| compound | symmetry | method | net spin moment [Bohr magnetons per atom] |
|---|---|---|---|
| wurtzite MgTe | P63mc | HSEsol | 0.0 |
| Ba₂FeH₆ | Fm-3m | PBE | 0.0 |
| KBS₂ | C2/m | r2SCAN+rVV10 | 0.0 |
| KCuMnF₆ | C2/c | PBEsol | 0.3 |